Simulation summary

Q: What does HSE06, with a shift set by hand give for alpha-triphosphorus pentanitride [#15] (wavelength: 248, thickness: 2000, diameter: 50, bias: 3, gap: HSE06, bands: semilocal, shift: -0.42) (remark: with an input set by hand)?
A: The calculated photodiode band gap is 4.64 eV.

Q: What does HSE06, with r2SCAN's spin-orbit correction give for Al4As2S3 [#9] (wavelength: 266, thickness: 1200, diameter: 40, bias: 3, gap: HSE06, bands: semilocal)?
A: The calculated photodiode band gap is 2.81 eV.

Task: estimate the HSE06, with r2SCAN's spin-orbit correction result for Th3SnO8 [#29] (wavelength: 248, thickness: 2000, diameter: 80, bias: 5, gap: HSE06, bands: semilocal).
Answer: calculated photodiode band gap 4.05 eV

Q: What does HSE06, with r2SCAN's spin-orbit correction give for KZnAs [#194] (wavelength: 630, thickness: 600, diameter: 10, bias: 0.5, gap: HSE06, bands: semilocal)?
A: The calculated photodiode band gap is 1.16 eV.

Q: What does HSE06, with r2SCAN's spin-orbit correction give for Si11As4 [#216] (wavelength: 850, thickness: 600, diameter: 5, bias: 1.2, gap: HSE06, bands: hse06)?
A: The calculated photodiode band gap is 1.03 eV.